gaseous MoCl2(CO)3, name: tricarbonyldichloromolybdenum by ωB97M-V//ωB97X-D3(BJ) (remark: a ground state's spin is unsure) → Mo 4d share of the orbital emptied by vertical ionization 55 %, Cl 3p share of the orbital emptied by vertical ionization 22 %, O 2p share of the orbital emptied by vertical ionization 12 %, C 2p share of the orbital emptied by vertical ionization 7 %, root-mean-square radius of the orbital emptied by vertical ionization 1.9 Å
gas-phase dissociative electron attachment e⁻ + Hf(EtCp)(NMe2)3 → Hf(NMe2)3⁻ + EtCp by PBE0-D3(BJ)//ωB97X-D3(BJ) (remark: not checked against measurements) → thermochemical threshold energy at 0 K 4.08 eV
BH adsorbed on Mo(111), periodic surface cell of 1.2 square nanometres by optB88-vdW//rev-vdW-DF2 (remark: lies above a mixture of thinner and denser layers in rev-vdW-DF2) → mean formation energy per adsorbate (2.5 per nm², against BH3(g) and H2(g)) -1.96 eV
clean W(110) surface, reaction Mo(CO)6 → Mo(CO)5* + CO* at a full inhibitor layer of 2,2,6,6-tetramethyl-3,5-heptanedione (enol) (bound by Hthd → C11H19O2* + ½ H2; 1.3 per nm²), 10 Pa gas pressure, 1.48 nm² cell by transition-state theory on r²SCAN+rVV10 (remark: not checked against measurements; from a constrained structure, not a true saddle; the rate leaves out the wait in a deeper state, so may be far too fast; the top may be a constrained point on the way into the layer; with estimated vibrations) → log10 of the reverse rate constant in s⁻¹ (250 °C) -29.7, log10 of the reaction probability per collision (250 °C) -11.5
N<sub>3</sub>Ta<sub>4</sub> in I4/mmm, no. 139, vacancy-assisted tungsten migration, atomically ordered alloy, impurity substituting for tantalum and paired with a vacant tantalum site by PBEsol on r²SCAN geometries (remark: not checked against measurements; a lower path may be missing; activation energies built on it missed their lab check) → migration barrier (within the (001) plane) 4.08 eV, upper bound on the migration barrier (in all three dimensions) 5.33 eV, top of the highest hop in which the guest moves (above the lowest guest-vacancy pair) 3.70 eV
gas-phase reaction SnH3(NEt2) → SnH4 + EtN=CHMe by transition-state theory on r²SCAN-D4//PBE0-D3(BJ) (remark: not checked against measurements) → log10 of the high-pressure rate constant in s⁻¹ (200 °C) -12.3, log10 of the high-pressure rate constant in s⁻¹ (300 °C) -7.8, log10 of the high-pressure rate constant in s⁻¹ (400 °C) -4.7
GeIrLu in Pnma, no. 62, at the r2SCAN equilibrium geometry, lattice constants ordered b < a < c by r²SCAN + spin-orbit coupling → product ρλ of resistivity and mean free path (constant mean free path, along a) 49.1 ×10⁻¹⁶ Ω m², product ρλ of resistivity and mean free path (constant mean free path, along b) 31.1 ×10⁻¹⁶ Ω m², product ρλ of resistivity and mean free path (constant mean free path, along c) 35.6 ×10⁻¹⁶ Ω m², product ρλ of resistivity and mean free path (constant mean free path, from the conductivity's mean over directions) 37.2 ×10⁻¹⁶ Ω m²
interstitial Na in amorphous Nb<sub>2</sub>O<sub>5</sub>, charge state +1, E<sub>F</sub> at midgap, averaged over the lowest-energy site of each cell by HSE06 on r²SCAN geometries (remark: not checked against measurements; a learned potential made the glass) → solution energy (against a free Na atom) -4.58 eV
H_i in a-In<sub>2</sub>O<sub>3</sub> by HISS (remark: a learned potential made the glass; leaves out levels buried in the valence band) → standard deviation over sites of the filled Kohn-Sham level of H (charge -1) 0.17 eV
CHOH* dissociation to HCO* + H* on the (110) face of the γ phase of TiAl, Al-terminated by rev-vdW-DF2 (remark: not checked against measurements) → reaction energy (each species adsorbed separately) -1.33 eV
a-Si<sub>3</sub>N<sub>4</sub> (NH<sub>2</sub> areal density = 4.3 nm⁻², NH areal density = 4.3 nm⁻²), etch step (*N)2SiF2 + HF(g) → (*N)SiF3 + *NH (HF breaking the Si-N back bond, with a neighbouring group of the surface as the proton's relay; once the site has reacted with 1 HF), Si site with initial bond lengths Si-F 1.59, 1.61 Å and Si-N 1.73, 1.75 Å, breaking the 1.73 Å bond, 1.16 nm² cell by HSE06-D3(BJ)//r²SCAN+rVV10 (remark: its edge-sharing tetrahedra may be unusually reactive; one patch of a glass that a learned potential made; one site of one small amorphous model; the product has a lower form; the surface is metastable, as it has a lower form) → computed gap of the thin slab with its surface states (with the products adsorbed) 4.72 eV
complexation reaction [Ti(OH)<sub>4</sub>(H<sub>2</sub>O)<sub>2</sub>] + CH<sub>2</sub>O<sub>2</sub> ⇌ [TiO(CHO<sub>2</sub>)(OH)(H<sub>2</sub>O)<sub>3</sub>] + H<sub>2</sub>O in aqueous medium, ligand, in any protonation state: formate by PBE0-D3(BJ)/SMD//B3LYP-D4 with no outer waters (remark: not checked against measurements, and ωB97M-V/SMD's mean absolute error on binding constants is 8.1 log units) → log10 of the equilibrium constant at 25 °C 3.3
dissociation of adsorbed Ni(CO)<sub>3</sub> into adsorbed Ni(CO)<sub>2</sub> and CO on Ni/Si-terminated NiSi(010) (lattice parameters b < a < c) by r²SCAN+rVV10//rev-vdW-DF2 (remark: the same calculation in rev-vdW-DF2 missed its lab check) → activation barrier from the adsorbed reactant 0.15 eV
InGaZnO<sub>4</sub> (amorphous, low density, 5.53 g/cm³), Zn atom (bonded to 4 O; 3.82 Å from the defect) at interstitial H (charge +1; as a hydroxyl; nearest metals Ga at 2.3 Å, In at 2.8 Å, In at 2.9 Å, In at 3.2 Å and In at 3.3 Å) by HSE06 on r²SCAN geometries (remark: such values missed their lab check; a learned potential made the glass; the sign means little, as η is near 1) → quadrupole coupling C_Q of ⁶⁷Zn -44.8 MHz
amorphous In-Ga-Zn-O (In:Ga:Zn = 2:2:1), O atom (bonded to 3 In and 1 Ga; to 3 In without the defect; 3.15 Å from the defect) at interstitial H (charge -1; as a hydroxyl; nearest metals Ga at 2.4 Å, In at 2.6 Å, In at 2.7 Å, In at 3.2 Å and In at 3.2 Å) by LAK on r²SCAN geometries (remark: such values missed their lab check; a learned potential made the glass; metals trap two of the electrons, and in HSE06 such forms are almost never as stable as charge +1; includes a lasting rearrangement of the glass) → quadrupole coupling C_Q of ¹⁷O -1.14 MHz
gaseous HfBr(NMe2)3, name: bromotris(dimethylamido)hafnium by binary-encounter-Bethe (BEB) theory on Hartree-Fock orbitals with an ωB97M-V threshold (remark: not checked against measurements; Hartree-Fock's electronic state may differ from DFT's) → total electron-impact ionization cross section at 70 eV 31.7 Å², total electron-impact ionization cross section at 100 eV 30.7 Å², total electron-impact ionization cross section at 200 eV 24.3 Å², total electron-impact ionization cross section at 500 eV 14.2 Å², total electron-impact ionization cross section at 1000 eV 8.57 Å²
Mg-doped wurtzite ZnO with Mg on 50% of cation sites, (0001) film, equibiaxial strain +2%, one SQS realization (Zn<sub>24</sub>Mg<sub>24</sub>O<sub>48</sub>), single polarization domain by r²SCAN (remark: not checked against measurements) → piezoelectric constant e33 1.97 C/m², piezoelectric constant e31 -0.58 C/m², piezoelectric constant e15 -0.35 C/m², piezoelectric constant e31,f of a clamped film -2.13 C/m²
gas-phase reaction Si(tBu)4 → SiH(tBu)3 + Me2C=CH2 by transition-state theory on ωB97M-V//PBE0-D3(BJ) (remark: not checked against measurements) → log10 of the high-pressure rate constant in s⁻¹ (200 °C) -27.7, log10 of the high-pressure rate constant in s⁻¹ (300 °C) -20.3, log10 of the high-pressure rate constant in s⁻¹ (400 °C) -15.1
the aqueous equilibrium [Sb(H2PO4)(OH)2(H2O)2] ⇌ [Sb(HPO4)(OH)2(H2O)]⁻ + H2O + H⁺, ligand, in any protonation state: phosphate by ωB97M-V/SMD//B3LYP-D4 with no outer waters and a literature proton hydration energy (remark: this method missed its lab check; the method's mean absolute error on like measurements is 4.1 log units) → pKa at 25 °C 2.1, standard Gibbs energy of reaction at 25 °C 11.7 kJ/mol
Te adatom on a freestanding 2H-WTe<sub>2</sub> monolayer by HSE (remark: such sites, shapes and spins missed their lab check) → net spin moment (charge 0) 0.0 μB, net spin moment (charge -1) 1 μB
an isolated pair of neutral Sc and Mn atoms, lowest electronic state found, classical scattering by the repulsive part of the potential, Sc striking Mn at rest, by laboratory energy by scalar-relativistic r²SCAN (remark: not checked against measurements) → nuclear stopping cross section (at 182 eV) 259 eV Å², nuclear stopping cross section (at 545 eV) 482 eV Å², nuclear stopping cross section (at 1818 eV) 881 eV Å², nuclear stopping cross section (at 5455 eV) 1290 eV Å²
Ce:Hf<sub>0.5</sub>Zr<sub>0.5</sub>O<sub>2</sub> in the antipolar Pbca phase, 9.38 cation% Ce, zero pressure, one Zr<sub>15</sub>Hf<sub>14</sub>Ce<sub>3</sub>O<sub>64</sub> SQS by r²SCAN+rVV10 → volume per cation site 34.02 Å³
gas-phase reaction ReO3Me + NH3 → ReO3(NH2) + CH4 by transition-state theory on CCSD(T)//PBE0-D3(BJ) (remark: not checked against measurements; the barrier from the reactants' complex may be much higher) → log10 of the rate per molecule in s⁻¹ under 100 Pa of the co-reactant (200 °C) -16.1, log10 of the rate per molecule in s⁻¹ under 100 Pa of the co-reactant (300 °C) -12.8, log10 of the rate per molecule in s⁻¹ under 100 Pa of the co-reactant (400 °C) -10.4
amorphous Ga-Zn oxide (Ga:Zn = 1:5), O atom (bonded to 4 Zn; 3.04 Å from the defect) at an O vacancy holding one H (charge +1; as H on metal; the missing O was bonded to 1 Ga and 3 Zn; nearest metals Zn at 1.5 Å, Zn at 2.1 Å, Zn at 2.1 Å, Ga at 2.4 Å and Zn at 3.4 Å) by HSE06 on r²SCAN geometries (remark: such values missed their lab check; a learned potential made the glass) → quadrupole coupling C_Q of ¹⁷O -3.70 MHz
polar orthorhombic (Pca21) HfO2 with Al on 12.5% of the cation sites and compensating vacancies on 3.12% of the O sites, (001) film at -2% biaxial strain, one quasi-random Hf28Al4O62 cell by GGA-PBEsol (remark: not checked against measurements; a more distorted form of the stress-free polar phase is lower) → lattice constant a 5.139 Å, lattice constant b 4.877 Å, lattice constant c 5.082 Å
AlRu in Pm-3m, no. 221, free-standing 1.04 nm thick (100) film, 7-atomic-layer slab, Al termination on both surfaces, ordered N overlayer adsorbed on the upper one at a coverage of 5.6 atoms/nm² by PBEsol on rescaled r²SCAN geometries (remark: not checked against measurements) → adsorption energy per N atom (against ½ N2, negative if bound, without zero-point energy) -0.05 eV
the gas-phase dissociation AuMe(N2) → AuMe + N2 by B2GP-PLYP-D3(BJ)//ωB97X-D3(BJ) (remark: not checked against measurements) → bond dissociation energy at 0 K 0.63 eV
CoSi2 in Fm-3m, free-standing 3.07 nm thick (111) film, 30 atomic layers, both faces Si-terminated and cut 0.77 Å above the next Co layer, 300 K, current along [1-21] by RPBE on rescaled r²SCAN geometries (remark: not checked against measurements) → ballistic conductance per width (Fermi level shifted by -0.2 eV) 31.0 G₀/nm, ballistic conductance per width (Fermi level shifted by -0.1 eV) 30.3 G₀/nm, ballistic conductance per width (Fermi level shifted by +0.1 eV) 28.2 G₀/nm, ballistic conductance per width (Fermi level shifted by +0.2 eV) 26.0 G₀/nm
H-terminated AlN(0001), reaction GaCl3(g) + H* → GaCl2* + HCl(g) (exchange with a surface group; the molecule's Cl atom bonds to the surface group's H atom, and the rest of the molecule stays on the surface) at a surface Al atom, 75% H coverage of the top-layer atoms, lateral cell area 1.00 nm² by r²SCAN+rVV10 → Bader charge of the reacting Al atom at the transition state 2.38 e, Bader charge of the reacting H atom at the transition state -0.31 e, Bader charge of the reacting Ga atom at the transition state 1.23 e, Bader charge of the reacting Cl atom at the transition state -0.48 e
Zr4Al3 in P6/mmm, Zr vacancy, the 2d Zr site by LAK + defect scattering theory (remark: not checked against measurements) → residual resistivity in the dilute limit (averaged over directions) 51.1 μΩ cm per at.%
monoclinic HfO2 in P21/c, interstitial Mo, net spin 1 μB at charge -3 and 0 μB at charge -4 by DD-r²SCAN (remark: one charge is never the lowest (negative U); the host also self-traps holes; such values missed their lab check) → emission width at 0 K (hole capture at charge -4) 0.40 eV
the aqueous cleavage of the Sn-O bond of Sn(OH)3-OGa(OH)2(H2O) (a cluster model of an oxide of In, Ga, Zn or Sn, such as IGZO or ITO) by H3PO4, 3 further explicit waters, etchant at 1 mol/L, a path on which the metal first binds the new group by ωB97M-V/C-PCM//B3LYP-D4 (remark: this method missed its lab check; includes the metal's uptake of water; the metal may hold too few waters; forms with a further bridge, which can be much lower, were left out) → Gibbs energy of the third intermediate relative to the separated reactants (with the bond whole and a new group other than water on the metal, 25 °C) -91.5 kJ/mol, Gibbs energy of the product complex relative to the separated reactants (25 °C) -14.9 kJ/mol